Q: What does PET-MAD-S 1.6+D3(BJ) (machine-learned potential) give for a two-dimensional (2D) nanosheet of monoclinic RhPoBr [C2/m] (1 monolayer)?
A: The ΔEf is -0.37 eV/atom.

Q: What does PET-MAD-S 1.6 (machine-learned potential) give for IrCuB [Fdd2]?
A: The ΔEf is -0.22 eV/atom.

Task: estimate the DFT (PBEsol) result for CuCd2GaTe2S2 [C2].
Answer: ΔEf -0.42 eV/atom

Q: What does SevenNet-l3i5 (machine-learned potential) give for orthorhombic Ag2O3 [Fdd2]?
A: The ΔEf is 0.07 eV/atom.
When Ag2O3 (Fdd2) is measured, the formation enthalpy is 34 kJ/mol.

Q: What does r2SCAN meta-GGA give for Cs2KMoBrCl5 [I4mm]?
A: The ΔEf is -1.86 eV/atom.

Q: What does r²SCAN+D3(BJ) give for Hg4SeS3 [Pm]?
A: The ΔEf is -0.23 eV/atom.

Q: What does DFT (PBEsol) give for MoAl4 [Cm]?
A: The ΔEf is -0.24 eV/atom.

Q: What does PBEsol+D3 give for tetragonal MgCu2GeSe4 [I-42m] (remark: doubtful: it includes the strain energy of another functional's geometry)?
A: The ΔEf is -0.39 eV/atom.

Q: What does DFT (PBEsol) give for orthorhombic MgBe5NiO8 [Immm]?
A: The ΔEf is -2.04 eV/atom.

Task: estimate the PET-MAD-S 1.6 (machine-learned potential) result for orthorhombic Ag3InSn2 [Cmcm].
Answer: ΔEf 0.06 eV/atom

Task: estimate the HSE06 hybrid DFT result for tetragonal ScCuOS [P4/nmm] (remark: doubtful: it includes the strain energy of another functional's geometry).
Answer: ΔEf -2.06 eV/atom

Task: estimate the DFT-LDA result for monoclinic Al4B2As3Sb3 [Cm] (remark: doubtful: it includes the strain energy of another functional's geometry).
Answer: ΔEf 0.00 eV/atom

Q: What does r2SCAN meta-GGA give for FeCo7Pd4 [P3m1] (remark: doubtful: it includes the strain energy of another functional's geometry)?
A: The ΔEf is 0.05 eV/atom.

Task: estimate the r2SCAN meta-GGA result for tetragonal TiVMoCo [P4mm].
Answer: ΔEf -0.11 eV/atom

Q: What does optB86b-vdW give for monoclinic PbCd3S4 [Cm] (remark: doubtful: it includes the strain energy of another functional's geometry)?
A: The ΔEf is -0.62 eV/atom.

Task: estimate the DFT (PBEsol) result for orthorhombic Cu3BiSe4 [Pmn2_1].
Answer: ΔEf -0.15 eV/atom

Task: estimate the AM05 result for Y3SnTe2 [Immm].
Answer: ΔEf -1.25 eV/atom

Task: estimate the vdW-DF-cx result for trigonal TiSnS3Se [P3m1] (remark: doubtful: it includes the strain energy of another functional's geometry).
Answer: ΔEf -0.91 eV/atom

Task: estimate the r2SCAN meta-GGA result for orthorhombic AgBi3O4Br2 [Amm2] (remark: doubtful: it includes the strain energy of another functional's geometry).
Answer: ΔEf -1.17 eV/atom

Q: What does PET-OMat-S (machine-learned potential) give for rhombohedral AgCuNiSn [R-3m]?
A: The ΔEf is 0.00 eV/atom.

Task: estimate the MACE-MPA-0 (machine-learned potential) result for monoclinic NiPdAu4Sn8 [C2/m].
Answer: ΔEf -0.20 eV/atom

Q: What does r2SCAN meta-GGA give for monoclinic Ag3In2Sn2 [C2/m]?
A: The ΔEf is 0.07 eV/atom.

Q: What does DFT (PBEsol) give for monoclinic ordered Cd0.4Hg0.4Zn0.2Se0.6S0.4 [Cm]?
A: The ΔEf is -0.44 eV/atom.

Q: What does PET-OMat-S (machine-learned potential) give for tetragonal Pt5NiGeSi2 [I-4m2]?
A: The ΔEf is -0.56 eV/atom.

Q: What does PET-OMat-S (machine-learned potential) give for tetragonal SrIr2Si2 [I4/mmm]?
A: The ΔEf is -0.86 eV/atom.

Q: What does DFT (PBEsol) give for Mg3CuZn2CdSi2 [Amm2]?
A: The ΔEf is -0.06 eV/atom.

Task: estimate the DFT-LDA result for monoclinic PbSn3SeS3 [Cm] (remark: doubtful: it includes the strain energy of another functional's geometry).
Answer: ΔEf -0.62 eV/atom

Q: What does SevenNet-l3i5 (machine-learned potential) give for monoclinic ordered Zr0.5Ti0.5Te2 [C2/m] (remark: doubtful: it includes the strain energy of another functional's geometry)?
A: The ΔEf is -0.80 eV/atom.

Q: What does SevenNet-l3i5 (machine-learned potential) give for monoclinic ordered CuAl0.5In0.25Ga0.25O2 [C2/m]?
A: The ΔEf is -1.61 eV/atom.

Q: What does BEEF-vdW give for monoclinic InGa4Al [C2/m] (remark: doubtful: it includes the strain energy of another functional's geometry)?
A: The ΔEf is 0.09 eV/atom.

Task: estimate the r²SCAN+SOC result for Ti4TaAl5 [P4/mmm] (remark: doubtful: it includes the strain energy of another functional's geometry).
Answer: ΔEf -0.42 eV/atom

Q: What does SevenNet-0 (machine-learned potential) give for Cd4ZnSe2S2Te [C2]?
A: The ΔEf is -0.61 eV/atom.